Calculated properties

Crystal	Space group	Method	Result
hexagonal Pt2Ni3La	P6/mmm, no. 191	r2SCAN	electric field gradient Vzz at La 16.9 ×10²¹ V/m²; ηQ(La) 0.00; La quadrupolar coupling magnitude 84.1 MHz; highest zero-field quadrupole resonance frequency of the La nuclei 18.0 MHz; electric field gradient Vzz at Ni 1.68 ×10²¹ V/m²; ηQ(Ni) 0.65
trigonal ScY2S3	P-3m1, no. 164	r2SCAN	electric field gradient Vzz at Y -0.34 ×10²¹ V/m²; ηQ(Y) 0.00; electric field gradient Vzz at Sc 0.15 ×10²¹ V/m²; ηQ(Sc) 0.00; Sc quadrupolar coupling magnitude 0.822 MHz; highest zero-field quadrupole resonance frequency of the Sc nuclei 0.176 MHz
Mn5Sn	Cmmm	r2SCAN	electric field gradient Vzz at Sn 1.95 ×10²¹ V/m²; ηQ(Sn) 0.47
orthorhombic Ho2SiO4Se	Pbcm, no. 57	r2SCAN	electric field gradient Vzz at Si 2.36 ×10²¹ V/m²; ηQ(Si) 0.14; electric field gradient Vzz at Se 4.63 ×10²¹ V/m²; ηQ(Se) 0.89
tetragonal Ga4RhNi3	I4/mmm, no. 139	r2SCAN	electric field gradient Vzz at Rh 2.02 ×10²¹ V/m²; ηQ(Rh) 0.00; electric field gradient Vzz at Ga 2.86 ×10²¹ V/m²; ηQ(Ga) 0.08; Ga quadrupolar coupling magnitude 11.8 MHz; highest zero-field quadrupole resonance frequency of the Ga nuclei 5.92 MHz
rhombohedral TlAtBr2	R-3m, no. 166	r2SCAN+rVV10	electric field gradient Vzz at Tl 1.76 ×10²¹ V/m²; ηQ(Tl) 0.00; electric field gradient Vzz at At 403 ×10²¹ V/m²; ηQ(At) 0.00; electric field gradient Vzz at Br 37.7 ×10²¹ V/m²; ηQ(Br) 0.00
CH3EuO7S	P43	r2SCAN+rVV10	electric field gradient Vzz at C 4.43 ×10²¹ V/m²; ηQ(C) 0.56; electric field gradient Vzz at S 1.01 ×10²¹ V/m²; ηQ(S) 0.32; S quadrupolar coupling magnitude 1.69 MHz; highest zero-field quadrupole resonance frequency of the S nuclei 0.857 MHz
trigonal TaBiSrO6	P-31c, no. 163	r2SCAN	electric field gradient Vzz at O 7.54 ×10²¹ V/m²; ηQ(O) 0.28; O quadrupolar coupling magnitude 4.67 MHz; highest zero-field quadrupole resonance frequency of the O nuclei 1.38 MHz
ScAg2Sn	Pmmn	r2SCAN	electric field gradient Vzz at Sn 14.1 ×10²¹ V/m²; ηQ(Sn) 0.76
orthorhombic Zn3LaSr2	Cmmm, no. 65	r2SCAN	electric field gradient Vzz at La 3.79 ×10²¹ V/m²; ηQ(La) 0.01; La quadrupolar coupling magnitude 18.9 MHz; highest zero-field quadrupole resonance frequency of the La nuclei 4.05 MHz
triclinic C25H31O2Rh	P1, no. 1	r2SCAN+rVV10	electric field gradient Vzz at Rh 6.33 ×10²¹ V/m²; ηQ(Rh) 0.11
tetragonal SnCa2As2	P4/mbm, no. 127	r2SCAN+rVV10	electric field gradient Vzz at Ca 2.15 ×10²¹ V/m²; ηQ(Ca) 0.58; Ca quadrupolar coupling magnitude 2.12 MHz; highest zero-field quadrupole resonance frequency of the Ca nuclei 0.439 MHz; electric field gradient Vzz at Sn -8.40 ×10²¹ V/m²; ηQ(Sn) 0.00
cubic TlFr2SbBr6	Fm-3m, no. 225	r2SCAN+rVV10	electric field gradient Vzz at Fr 0.00 ×10²¹ V/m²; electric field gradient Vzz at Tl 0.00 ×10²¹ V/m²; electric field gradient Vzz at Sb 0.00 ×10²¹ V/m²; electric field gradient Vzz at Br 25.6 ×10²¹ V/m²; ηQ(Br) 0.00; Br quadrupolar coupling magnitude 191 MHz
orthorhombic Ni2LaSr3O8	Amm2, no. 38	r2SCAN+U	electric field gradient Vzz at La -7.38 ×10²¹ V/m²; ηQ(La) 0.13; La quadrupolar coupling magnitude 36.8 MHz; highest zero-field quadrupole resonance frequency of the La nuclei 7.86 MHz
orthorhombic RhMgP	Pnma, no. 62	r2SCAN	electric field gradient Vzz at P 2.30 ×10²¹ V/m²; ηQ(P) 0.87
1T-NiLi2O2	-	r2SCAN+U	electric field gradient Vzz at Li 0.087 ×10²¹ V/m²; ηQ(Li) 0.00; Li quadrupolar coupling magnitude 0.084 MHz; highest zero-field quadrupole resonance frequency of the Li nuclei 0.042 MHz; electric field gradient Vzz at Ni -0.26 ×10²¹ V/m²; ηQ(Ni) 0.00
tetragonal SnRh5Y2Si2	P4/mbm, no. 127	r2SCAN	electric field gradient Vzz at Y -5.12 ×10²¹ V/m²; ηQ(Y) 0.03; electric field gradient Vzz at Sn 5.59 ×10²¹ V/m²; ηQ(Sn) 0.00; electric field gradient Vzz at Si -1.90 ×10²¹ V/m²; ηQ(Si) 0.33
tetragonal Ga4Zn3Ca2Si	P-4m2, no. 115	r2SCAN	electric field gradient Vzz at Ca 1.10 ×10²¹ V/m²; ηQ(Ca) 0.59; Ca quadrupolar coupling magnitude 1.08 MHz; highest zero-field quadrupole resonance frequency of the Ca nuclei 0.224 MHz; electric field gradient Vzz at Si -2.38 ×10²¹ V/m²; ηQ(Si) 0.00
cubic InBiFr2I6	Fm-3m, no. 225	r2SCAN+rVV10	electric field gradient Vzz at Fr 0.00 ×10²¹ V/m²; electric field gradient Vzz at Bi 0.00 ×10²¹ V/m²; electric field gradient Vzz at In 0.00 ×10²¹ V/m²; electric field gradient Vzz at I 41.6 ×10²¹ V/m²; ηQ(I) 0.00; I quadrupolar coupling magnitude 693 MHz
orthorhombic NbAsPCl13	Cmc2_1, no. 36	r2SCAN+rVV10	electric field gradient Vzz at Nb -0.91 ×10²¹ V/m²; ηQ(Nb) 0.21; Nb quadrupolar coupling magnitude 7.01 MHz; highest zero-field quadrupole resonance frequency of the Nb nuclei 1.16 MHz; electric field gradient Vzz at As -17.3 ×10²¹ V/m²; ηQ(As) 0.14
La2Pd4Zn5	Fmmm	r2SCAN	electric field gradient Vzz at La 14.6 ×10²¹ V/m²; ηQ(La) 0.04; La quadrupolar coupling magnitude 72.8 MHz; highest zero-field quadrupole resonance frequency of the La nuclei 15.6 MHz; electric field gradient Vzz at Pd -4.10 ×10²¹ V/m²; ηQ(Pd) 0.77
orthorhombic ordered LaIn0.5Al2.5	Amm2, no. 38	r2SCAN	electric field gradient Vzz at In -0.54 ×10²¹ V/m²; ηQ(In) 0.87; In quadrupolar coupling magnitude 10.1 MHz; highest zero-field quadrupole resonance frequency of the In nuclei 1.58 MHz
cubic AgCu4Dy	F-43m, no. 216	r2SCAN	electric field gradient Vzz at Dy 0.00 ×10²¹ V/m²; electric field gradient Vzz at Cu -3.92 ×10²¹ V/m²; ηQ(Cu) 0.00; Cu quadrupolar coupling magnitude 20.9 MHz; highest zero-field quadrupole resonance frequency of the Cu nuclei 10.4 MHz; electric field gradient Vzz at Ag 0.00 ×10²¹ V/m²
tetragonal NiZr2Y	P4mm, no. 99	r2SCAN	electric field gradient Vzz at Y -9.25 ×10²¹ V/m²; ηQ(Y) 0.00; electric field gradient Vzz at Ni -3.37 ×10²¹ V/m²; ηQ(Ni) 0.00; Ni quadrupolar coupling magnitude 13.2 MHz; highest zero-field quadrupole resonance frequency of the Ni nuclei 6.60 MHz
Rb2PtH4	P42/mnm	r2SCAN	electric field gradient Vzz at Rb 1.81 ×10²¹ V/m²; ηQ(Rb) 0.00; Rb quadrupolar coupling magnitude 5.83 MHz; highest zero-field quadrupole resonance frequency of the Rb nuclei 2.92 MHz
Sc3MgO	Cmcm	r2SCAN	electric field gradient Vzz at Mg 1.29 ×10²¹ V/m²; ηQ(Mg) 0.74; Mg quadrupolar coupling magnitude 6.20 MHz; highest zero-field quadrupole resonance frequency of the Mg nuclei 1.71 MHz; electric field gradient Vzz at O 0.69 ×10²¹ V/m²; ηQ(O) 0.79
monoclinic WRb2Br4Cl2	C2/m, no. 12	r2SCAN+U+rVV10	electric field gradient Vzz at Br 28.6 ×10²¹ V/m²; ηQ(Br) 0.18; Br quadrupolar coupling magnitude 213 MHz; highest zero-field quadrupole resonance frequency of the Br nuclei 107 MHz; electric field gradient Vzz at Cl 11.1 ×10²¹ V/m²; ηQ(Cl) 0.47
RbK3F4	Cmmm	r2SCAN	electric field gradient Vzz at Rb 1.20 ×10²¹ V/m²; ηQ(Rb) 0.93; Rb quadrupolar coupling magnitude 3.88 MHz; highest zero-field quadrupole resonance frequency of the Rb nuclei 2.20 MHz
Na2Hf(BO3)2	R-3	r2SCAN	electric field gradient Vzz at Na 0.33 ×10²¹ V/m²; ηQ(Na) 0.00; Na quadrupolar coupling magnitude 0.826 MHz; highest zero-field quadrupole resonance frequency of the Na nuclei 0.413 MHz; electric field gradient Vzz at Hf -7.44 ×10²¹ V/m²; ηQ(Hf) 0.00
tetragonal Sn2GaAu7Sb2	I4/mmm, no. 139	r2SCAN	electric field gradient Vzz at Ga 3.43 ×10²¹ V/m²; ηQ(Ga) 0.00; Ga quadrupolar coupling magnitude 14.2 MHz; highest zero-field quadrupole resonance frequency of the Ga nuclei 7.09 MHz; electric field gradient Vzz at Sn -16.2 ×10²¹ V/m²; ηQ(Sn) 0.00
tetragonal ordered Hf0.5Zr0.5Al3	I4mm, no. 107	r2SCAN	electric field gradient Vzz at Hf -6.02 ×10²¹ V/m²; ηQ(Hf) 0.00; Hf quadrupolar coupling magnitude 491 MHz; highest zero-field quadrupole resonance frequency of the Hf nuclei 105 MHz; electric field gradient Vzz at Zr -1.38 ×10²¹ V/m²; ηQ(Zr) 0.00
orthorhombic ordered MgIn0.5Al0.5	Pmmm, no. 47	r2SCAN	electric field gradient Vzz at Mg 0.02 ×10²¹ V/m²; electric field gradient Vzz at In 3.10 ×10²¹ V/m²; ηQ(In) 0.69; In quadrupolar coupling magnitude 57.9 MHz; highest zero-field quadrupole resonance frequency of the In nuclei 9.26 MHz; electric field gradient Vzz at Al -0.82 ×10²¹ V/m²